Simulation summary

the reaction Ru(C₂H₅)* + O* → Ru(CH₃CH)* + OH* on the Ru(101̄1) surface was studied in RPBE//rev-vdW-DF2 (remark: the barrier may be too low, as DFT didn't follow the whole path), where its activation barrier from the separately adsorbed reactants equals 1.68 eV. Within ωB97X-D3(BJ), gaseous NHMe⁻ (singlet, anion of: methylaminyl radical) is found to have a shortest C-H bond length of 1.105 Å, a longest C-H bond length of 1.127 Å, a C-N distance of 1.437 Å and a N-H bond length of 1.023 Å. a near-interface N vacancy in SiO₂/Si₃N₄ (distance to interface 2 = 6.2 Å, in a-Si₃N₄, Si coordination number 3) was studied in HISS (remark: one site in one model; a metastable level in HSE06; a nearby site is lower; a lower state of another sort isn't counted; the same calculation in HSE06 missed its lab check), where its transition level above valence band of amorphous Si3N4 (+2/+1) equals 1.08 eV. A phosphorus substitutional on germanium (P_Ge) in tetragonal GeO₂ was studied in HSE06, where its distance from the P atom to its nearest neighbour, O (charge +1) equals 1.72 Å and its displacement of the P atom from the lattice site (charge +1) equals 0.00 Å.